First-principles data

* A15 niobium-three-tin [Pm-3n], under 3 GPa: r2SCAN calculated bandgap 0.00 eV; vs experimental value: Nb3Sn (A15, Pm-3n) at ambient pressure: band gap 0 eV (a metal, no gap)